- CH3 adsorbate on CoSi2(111) (Si termination) precovered with diisopropylacetamidinate at 1.3 nm⁻², 1.49 nm² cell, iPr-amd: N,N'-diisopropylacetamidinate: rev-vdW-DF2 shortest bond from adsorbate C to surface Si 1.92 Å, C-H bond length within the adsorbate 1.10 Å
- amorphous In-Zn mixed oxide with a molar In-to-Zn ratio of 1:2, Zn atom (bonded to 4 O; 3.68 Å from the defect) at an O vacancy (charge 0; the missing O was bonded to 2 In and 2 Zn; nearest metals Zn at 1.7 Å, In at 2.1 Å, In at 2.1 Å, Zn at 2.7 Å and Zn at 3.3 Å): r2SCAN (remark: such values missed their lab check; a learned potential made the glass; it may ionize in a larger cell) quadrupole coupling C_Q of ⁶⁷Zn 15.9 MHz, field-gradient asymmetry η 0.40
- adsorbate-free Cu (100) facet, B atom (bonded to 3 Cl, and to 2 Cu of the surface) of intact adsorbed BCl3, coverage 0.99 per nm²: PBEsol ΔSCF on r2SCAN+rVV10 geometries (remark: its lab check passed, but had no case like this) core-level B 1s binding energy (from the Fermi level, calibrated to one measured line) 191.53 eV
- (0001) surface of β-Si3N4 bearing 6.0 NH2 and 6.0 NH per square nanometer, band of the antisymmetric Si-N stretch of N bonded to Hf and two Si (one mode per cell) at the reacting site after the step N-H* + HfBr4 → N-HfBr3* + HBr, 1.5 nm² cell: PBEsol (remark: such values missed their lab check in r2SCAN+rVV10; the product may have lower forms) harmonic wavenumber 1036 cm-1
- α-quartz SiO2 in P3_221, nearest-neighbor Al_Si–Na_i pair, charge +1, spin 1/2, about C1 symmetry, nucleus: Al with 4 O at 1.68 to 1.81 Å, part of the defect, 1.81 Å from the atom with the most spin: r2SCAN on HSE06 geometries (remark: HSE06, which gave the structure, may spread the hole too far) quadrupole coupling eQVzz/h of ²⁷Al 11.9 MHz, net spin on the atom (in its Voronoi cell) -0.012 electrons
- nitrogen vacancy near the Si2N2O/Si(001) interface, 1.4 Å into the amorphous Si2N2O from interface 1, at a site bonded to 3 Si: HSE06 (remark: one site in one model; one charge is only metastable; this method missed its lab check) transition level above valence band of Si (+1/0) 1.77 eV, transition level below conduction band of Si (+1/0) -0.65 eV, transition level above valence band of amorphous Si2N2O (+1/0) 3.33 eV, transition level below conduction band of amorphous Si2N2O (+1/0) 1.68 eV
- amorphous In-Ga-Zn oxide (In:Ga:Zn = 2:1:3), O atom (bonded to 2 In, 1 Ga and 1 Zn; 2.35 Å from the defect) at interstitial H (charge -1; as a hydroxyl; nearest metals In at 2.5 Å, In at 2.5 Å, Zn at 2.9 Å, In at 2.9 Å and Zn at 3.0 Å): LAK on r2SCAN geometries (remark: such values missed their lab check; a learned potential made the glass; metals trap two of the electrons, and in HSE06 such forms are almost never as stable as charge +1; includes a lasting rearrangement of the glass; the sign means little, as η is near 1) quadrupole coupling C_Q of ¹⁷O 2.43 MHz
- P at the Σ5 (310)/[001] symmetric tilt GB in body-centred cubic W, substituting on the most compressed W site, one solute atom per 0.79 nm²: r2SCAN (remark: this method missed its lab check) segregation energy from a substitutional site in bulk W (negative if bound) -0.25 eV
- pristine ZrN(100), ordered monolayer of the carboxylic acid C9H18O2 (R-COOH → RCOO* + ½ H2, R = octyl), 4.77 molecules per nm², 1 per cell: optB88-vdW on rev-vdW-DF2 geometries (remark: not checked against measurements) reaction energy per molecule (from the uncoated surface and the gas, negative if favourable) -3.98 eV
- one Hf atom on free-standing pristine monolayer 1T-PtS2: r2SCAN+rVV10 (remark: this method missed its lab check; at its deepest site the atom has taken the place of one Pt, which it pushed off) binding energy (at its deepest site, against the free atom, positive if bound) 8.40 eV, energy relative to bulk Hf (at its deepest site) -1.72 eV
- reaction of gaseous SiH(N(CH3)2)3 with BH3 to give SiH2(N(CH3)2)2 and BH2N(CH3)2: PBE0-D3(BJ)//ωB97X-D3(BJ) (remark: not checked against measurements) activation enthalpy at 298 K (from separated reactants, singlet path) -56.3 kJ/mol
- shorted capacitor of wurtzite Al0.67Sc0.33N (0001) on Mo(110) and under Ru(0001), 8 cation planes thick, ordered alloy with zigzag chains of the rarer cation, bcc Mo and hcp Ru strained to fit the film, abrupt single-domain model, polarized toward the top interface: RPBE on r2SCAN+rVV10 geometries (remark: the same calculation in HSE06 missed its lab check) electron barrier (interface that the polarization points away from) 0.93 eV, electron barrier (interface that the polarization points toward) 1.44 eV, hole barrier (interface that the polarization points away from) 2.08 eV, hole barrier (interface that the polarization points toward) 1.58 eV
- hydroxyl-covered monoclinic HfO2(-111) with OH densities of 2.3 nm⁻² (terminal) and 2.3 nm⁻² (bridging), surface Hf atom (bonded to 6 O, and to O of the adsorbate; 1.5 Å below the adsorbate-free surface's top heavy atom; one of 2 alike) beside intact adsorbed Hf(OiPr)4, coverage 0.57 per nm²: PBEsol ΔSCF on r2SCAN+rVV10 geometries (remark: its lab check passed, but had no case like this; its calibration, in a metal, may not carry over; less sure for a transition metal in a compound) core-level Hf 4f7/2 binding energy (from the vacuum level of the adsorbate-free surface, calibrated to one measured line) 20.99 eV
- gaseous InBrI, name: bromoiodoindium: binary-encounter-Bethe (BEB) theory on G0W0 levels//ωB97X-D3(BJ) (remark: not checked against measurements) electron-impact ionization rate coefficient (Maxwellian electrons, kT = 2 eV) 7.9e-16 m³/s, electron-impact ionization rate coefficient (Maxwellian electrons, kT = 3 eV) 5.5e-15 m³/s, electron-impact ionization rate coefficient (Maxwellian electrons, kT = 5 eV) 3e-14 m³/s, electron-impact ionization rate coefficient (Maxwellian electrons, kT = 10 eV) 1.3e-13 m³/s
- a Si dangling bond (backed by three O) near the interface of SiO2 on Si0.75Ge0.25(110) strained to Si, 4.3 Å into the amorphous SiO2 from interface 2, total charge 0, reaction: Si-H → bare Si + H on a nearby anion: r2SCAN (remark: one path at one site in one model; the products have a lower arrangement; only H's modes are counted; the same calculation in HSE06 missed its lab check) zero-point correction to the forward barrier (with hydrogen) -0.094 eV, zero-point correction to the forward barrier (with deuterium) -0.066 eV, zero-point correction to the reverse barrier (with hydrogen) -0.159 eV, zero-point correction to the reverse barrier (with deuterium) -0.112 eV, zero-point correction to the reaction energy (with hydrogen) 0.065 eV, zero-point correction to the reaction energy (with deuterium) 0.046 eV
- adsorbate-free Ta (110) facet, Si atom (in SiH; bonded to H, and to 4 Ta of the surface) of reacted SiH2I2 (split into SiH (on Ta), H (on Ta) and 2 × I (on Ta)), coverage 0.81 per nm²: PBEsol ΔSCF on r2SCAN+rVV10 geometries (remark: its lab check passed, but had no case like this; other products may be lower) core-level Si 2p3/2 binding energy (from the Fermi level, calibrated to one measured line) 98.50 eV
- single N atom inserted into amorphous Al60Ti40, in one cell, at the most stable site, with nearby atoms Al 1.99, Ti 2.03, Ti 2.03, Al 2.05, Ti 2.21, Ti 2.26 Å away, without zero-point energy: r2SCAN (remark: not checked against measurements; a learned potential made the glass) solution energy at the most stable site (per atom, from N2 gas) -2.97 eV
- CH3OH adsorbate on the Ir(211) slab with a pre-existing adlayer of 1.6 Cp rings/nm², 1.82 nm² cell: r2SCAN+rVV10//rev-vdW-DF2 (remark: the same calculation in rev-vdW-DF2 missed its lab check on clean surfaces; the clean surface's cell may differ in width) change in adsorption energy from the clean surface (positive if weaker) 0.14 eV
- Si(100)-(2×1) with the dangling bond of each dimer atom saturated by H, band of the Si-H stretch of SiH bonded to three Si (3 modes per cell) at the reacting site before the step Si-H* + CoCp2 → Si-C5H5* + CoH(C5H5), 1.2 nm² cell: r2SCAN+rVV10 (remark: not checked against measurements) infrared intensity (per cell, field normal to the surface) 53 km/mol
- bare (110)-oriented Mo, band of the rock of CH3 bonded to Ga (the higher in wavenumber of 2 such; one mode per cell) at the reacting site after the step GaMe3 → GaMe2* + Me*, 1.1 nm² cell: rev-vdW-DF2 (remark: such values missed their lab check in r2SCAN+rVV10; the product may have lower forms) harmonic wavenumber 740 cm-1
- amorphous In-Zn mixed oxide with a molar In-to-Zn ratio of 1:5, Zn atom (bonded to 4 O; 3.58 Å from the defect) at an O vacancy (charge +2; the missing O was bonded to 4 Zn; nearest metals Zn at 1.9 Å, Zn at 2.0 Å, Zn at 2.1 Å, Zn at 2.9 Å and Zn at 3.3 Å): HSE06 on r2SCAN geometries (remark: such values missed their lab check; a learned potential made the glass) quadrupole coupling C_Q of ⁶⁷Zn -19.5 MHz
- one adsorbed Re atom on an Ag(111) substrate: RPBE (remark: the same calculation in r2SCAN+rVV10 missed its lab check on metal adatoms) adsorption energy from the free atom (negative if bound) -1.442 eV
- InGaZnO4 (R3m) with Y on 11.1% of the Zn sites (1.4×10²¹ cm⁻³), crystal with Ga and Zn in separate layers, periodic array of neutral dopants, at the undoped r2SCAN lattice, no spin-orbit coupling: r2SCAN (remark: the same calculation in HSE06 missed its lab check) Fermi level above the valence band edge 3.246 eV, rise of the absorption edge 1.510 eV, optical effective mass of the electrons 0.469 m_e, unscreened plasma energy 2.00 eV
- amorphous Ga-Zn mixed oxide with a molar Ga-to-Zn ratio of 2:1, Ga atom (neighbours O at 1.85, 1.86 and 1.91 Å; H at 1.54 Å; nearest metal Zn at 3.04 Å; 1.54 Å from the defect) at interstitial H (charge -1; as H on metal; nearest metals Ga at 1.5 Å, Zn at 2.2 Å, Ga at 2.7 Å, Ga at 3.2 Å and Zn at 3.7 Å): LAK on r2SCAN geometries (remark: such values missed their lab check; a learned potential made the glass; usually not the lowest form at this charge; the sign means little, as η is near 1) quadrupole coupling C_Q of ⁷¹Ga 26.6 MHz, field-gradient asymmetry η 0.97
- reaction Mo(C6H6)* → Mo(cyclo[CCHCHCHCHCH])* + H* on Mo/Si-terminated tetragonal MoSi2(110): rev-vdW-DF2 (remark: this method missed its lab check) activation barrier from the adsorbed reactant 1.02 eV
- GaN, nearest-neighbor B_Ga–Be_i pair, charge 0, C1 but nearly Cs symmetry, local vibrational mode: the highest of 13, mainly a stretch of N-B: r2SCAN isotope shift of the harmonic wavenumber (¹⁰B in place of ¹¹B at the defect's B) 34.5 cm-1, isotope shift of the harmonic wavenumber (¹⁵N in place of ¹⁴N at an N 1.43 Å from the defect's B) -13.8 cm-1
- AlAs, nearest-neighbor C_As–Te_As pair, charge 0, Cs symmetry, local vibrational mode: the 3rd highest of 13 found about its light atoms, mainly a stretch of Al-C: r2SCAN (remark: further local modes may be missing) isotope shift of the harmonic wavenumber (¹³C in place of ¹²C at the defect's C) -19.5 cm-1
- [Ge(C4H5O5)(OH)3] (solvent: water), trigonal bipyramidal, singlet, ligand bound by 1 alcohol O and 1 carboxyl O, protonated at carboxyl O ×2; ligand, in any protonation state: L-malate: ωB97M-V/SMD//B3LYP-D4 with 12 explicit outer waters total intrinsic atomic orbital charge on the outer waters 0.04 e
- RuSi in Pm-3m, in hydrostatic tension: r2SCAN (remark: past the first instability in r2SCAN) strain energy (at 18% mean linear strain) 1657.3 meV/atom
- reaction Ni(CH2CHCH2)(Cp)* → Ni(cyclo[CCHCHCHCH])(CH2CHCH2)* + H* on Ni-terminated δ-Ni2Si(100) (axes b < a < c) precovered with 5.7 CH3 per nm², 1.05 nm² cell: r2SCAN+rVV10//rev-vdW-DF2 (remark: the same calculation in rev-vdW-DF2 missed its lab check on clean surfaces' barriers; the layer rearranges into a higher form than its reference, and a lower one may exist; the barrier may be too low, as DFT didn't follow the whole path; it binds differently on the clean surface) energy of the transition state less that on the clean surface, both relative to the gas 1.96 eV
- bixbyite In2O3, As_O center, charge +2, spin 1/2, about C1 symmetry: HSE06 (remark: this charge is never the stable one) net spin on all the As atoms 0.60 electrons, net spin on all the In atoms 0.08 electrons, net spin on all the O atoms 0.32 electrons
- amorphous In-Ga mixed oxide with a molar In-to-Ga ratio of 2:1, O atom (bonded to 2 In and 1 Ga; 3.80 Å from the defect) at an O vacancy holding one H (charge +1; as H on metal; the missing O was bonded to 2 In and 1 Ga; nearest metals Ga at 1.9 Å, In at 2.1 Å, In at 2.2 Å, In at 3.4 Å and In at 3.6 Å): r2SCAN (remark: such values missed their lab check; a learned potential made the glass) quadrupole coupling C_Q of ¹⁷O 4.77 MHz, field-gradient asymmetry η 0.55